Calculated properties

crystal, space group, system, functional, remark, result
pentatitanium trisilicide, No. 193, "Cr diffusion by exchange with a vacancy, substituting for Ti, as a complex with a vacant Ti site", RPBE on r2SCAN geometries, the same calculation in r2SCAN missed its lab check, activation energy of diffusion at a fixed vacancy concentration 2.85 eV
"hydroxylated wurtzite ZnO(0001), with 5.6 bridging OH per nm²", -, "surface O atom (bonded to 2 H and Zn; donating 2 H bonds to O; 0.5 Å above the adsorbate-free surface's top heavy atom) beside reacted SiHMe3 (split into C3H9Si (on O) and H (on Zn)), coverage 0.92 per nm²", r2SCAN+rVV10, the slab has an unscreened polarization field; other products may be lower, shortest O–H bond length 0.97 Å; max. O-H bond distance 1.01 Å; bond length d(O-Zn) 2.03 Å; H···O length of the shortest donated hydrogen bond 1.65 Å
cleavage of the Ga–N bond by HF in water for the GaCl₂(H₂O)-NH₂ cluster model of GaN, -, "3 additional explicit waters, etchant concentration 1 mol/L, via initial coordination of the entering group to the metal", ωB97M-V/SMD//B3LYP-D4, this method missed its lab check; includes the metal's uptake of water; the metal may hold too few waters, "ΔG(INT) relative to isolated reactants (bond unbroken, new metal-bound group other than H₂O, T = 25 °C) -1.6 kJ/mol; Gibbs free energy ΔG at 25 °C of the second transition state, in which the Ga–N bond breaks and H is transferred, referenced to infinitely separated reactants 40.2 kJ/mol"
decomposition of adsorbed (CH₃)₂NNH₂ to adsorbed N(CH₃)₂ and adsorbed NH₂ on Rh(111) with 6.0 preadsorbed Cl atoms per nm², -, supercell area of 1.01 nm², rev-vdW-DF2, "the layer rearranges into a higher form than its reference, and a lower one may exist", "N–N distance at the transition state (breaking bond) 2.46 Å; imaginary frequency of the transition state (magnitude, rigid slab) 80 cm^-1; net QTAIM charge on the adsorbate in the transition state -0.08 e; ΔZPE‡ (forward) -0.17 eV"
magnesium monoxide, No. 225, "pair made of a B-for-Mg substitution and a Ga-for-Mg substitution (B_Mg–Ga_Mg), charge +1, spin 1/2, about Cs symmetry, nucleus: Mg with 6 O at 2.04 to 2.12 Å and 1 B at 2.53 Å, 2.53 Å from the atom with the most spin", DFT-HSE06, this charge is never the stable one; the isotropic part lacks core polarization, smallest-magnitude principal value of the ²⁵Mg hyperfine tensor -3.72 MHz; ²⁵Mg HFC principal component Aii (middle in magnitude) -3.78 MHz; principal value of A(²⁵Mg) with the greatest magnitude -4.20 MHz
clean GaAs(110), -, "reaction H2S → SH* + H* (dissociative adsorption), 1.35 nm² supercell", r2SCAN+rVV10, not checked against measurements, adsorption energy before reaction (negative if bound) -0.86 eV; reaction energy from separated reactants to product -0.95 eV
Ir(cyclo[CH2CH2CHCHCH2CHCHCH])(MeCp) adsorbed on Ir(100), -, -, RPBE//rev-vdW-DF2, "the same calculation in rev-vdW-DF2 missed its lab check; an adsorbate's ring lies on the surface, and has nearly left its metal; close to its periodic image, so may depend on the cell's size", "E_f [reference phases: Ir(s), CH₄(g), H₂(g)] 15.86 eV"
hydroxyl-covered m-ZrO₂(-111) bearing 4.5 bridging OH/nm², -, "ordered monolayer of the silanetriol C18H40O3Si (O-H* + R-Si(OH)3 → O-Si(OH)2R* + H2O, R = octadecyl), 2.25 × 10¹⁴ molecules/cm², 1 per cell", optB88-vdW on rev-vdW-DF2 geometries, "not checked against measurements; the silanes aren't cross-linked; protons moved, so the layer isn't quite the equation's product; includes a rearrangement of the surface", "ΔE_rxn per molecule (vs uncoated surface + gas, negative if favourable) -3.50 eV"
uncovered (0001) face of ruthenium, -, "band of the C-O stretch of CO bonded to Ni (one mode per cell) at the reacting site after the step Ni(CO)4 → Ni(CO)3* + CO*, 1.0 nm² surface cell", r2SCAN+rVV10, not checked against measurements; the product may have lower forms, IR band intensity per simulation cell (electric field along the surface normal) 350 km/mol
metathesis reaction WH(O)F₃ + AlH₃ → WH₂(O)F₂ + AlH₂F in the gas phase, -, -, transition-state theory with Eckart tunneling on CCSD(T)//ωB97X-D3(BJ) (ωB97X-V for some structures), "not checked against measurements; in ωB97M-V at 300 °C it's limited by collisions, so only an upper bound; overstated, as the saddle lies below the reactants; the pair may be trapped as a complex; its basis overbinds saddles with such heavy atoms, so the barrier is probably too low", log10(k∞/cm³ molecule⁻¹ s⁻¹) at 100 °C -9.4; log10(k∞/cm³ molecule⁻¹ s⁻¹) at 200 °C -9.3; log10(k∞/cm³ molecule⁻¹ s⁻¹) at 300 °C -9.3; log10(k∞/cm³ molecule⁻¹ s⁻¹) at 400 °C -9.3
low-density a-InGaZnO₄ (5.53 g/cm³) with interstitial O, -, "at a site where it rests at charge 0 as a peroxide ion, with O bonded to Zn at 2.06 Å, Ga at 2.28 Å, In at 2.38 Å, and O bonded to Zn at 2.01 Å, In at 2.19 Å", HISS, "a learned potential made the glass; not checked against measurements, and a related check on crystals missed; a single hole may be bound too weakly; one site in one model", effective electron–electron correlation energy U 0.36 eV
alpha-quartz silicon(IV) oxide, -, "pair made of a B-for-Si substitution and a Ge-for-Si substitution (B_Si–Ge_Si), M_tot = 2 μ_B at q = +1, M_tot = 1 μ_B at q = 0, metastable state at q = 0", DFT-HSE06, -, "generalized coordinate change ΔQ, charge states +1/0 2.99 amu^½ Å; largest atomic displacement between the +1 and 0 charge states 0.35 Å"